First-principles data

At the PBE+D3(BJ) level, the (110) surface of MgO (Fm-3m) (6.0 Å film) shows a theoretical direct gap Eg,dir of 1.974 eV. As measured, bulk MgO (Fm-3m) has a band gap of 7.7 eV (approximate).

At the r²SCAN level, a neutral Y-on-Pt antisite in YPtGa3 (I-4m2) (25-atom cell) shows a density of electronic states g(E) within roughly 0.4 eV on either side of the Fermi level of 0.338 states/eV per atom.

According to WC, a neutral N vacancy in In3NPSb (P3m1) (24-atom cell) has a density of electronic states g(E) within roughly 0.4 eV on either side of the Fermi level of 0.282 states/eV per atom.

According to PBEsol, a Nb₂W₅(001) slab (C2/m, no. 12) (5.2 Å thick film) has a mean NN distance of 2.623 Å, a slab thickness d between the centres of the outermost atoms of 4.035 Å and a shortest interatomic distance of 2.559 Å.